Computed values

## CoNbRu in P63/mmc
r2SCAN results
ΔE_f: -0.19 eV atom⁻¹

## AlCo4Nb in F-43m, (1,1) superlattice
MS1 results
remark: doubtful: it includes the strain energy of another functional's geometry
ΔE_f: -0.20 eV atom⁻¹

## LiS2Sc in P3m1
PBEsol results
ΔE_f: -1.80 eV atom⁻¹

## B1 InN
PBEsol results
ΔE_f: 0.17 eV atom⁻¹
experiment: InN (P63mc): formation enthalpy -4.2 kcal/mol (298 K)